DFT results

formula; space group; theory; energy of formation [eV per atom]; measured
ZnGe2Te; P-3m1, no. 164; r2SCAN; -0.05; -
ThC (thorium monocarbide); P6_3/mmc, no. 194; r2SCAN; -0.38; ThC (Fm-3m): formation enthalpy -0.6418 eV/atom (single crystal, 298 K)
Pt3Pd3Na2GeSi3; Cm, no. 8; r2SCAN; -0.65; -
cubic double perovskite TaScBa2O6; -; HSE06; -3.32; -
ordered Mg0.8Hg0.2S; I4/m, no. 87; r2SCAN+rVV10; -1.34; -
AmZnCsSe2S; Cmcm, no. 63; r2SCAN; -1.51; -
Al4InTl3Na4K4F24; P-42m, no. 111; r2SCAN+rVV10; -3.25; -
Cu3PtAl4Te8; P-4; r2SCAN+rVV10; -0.33; -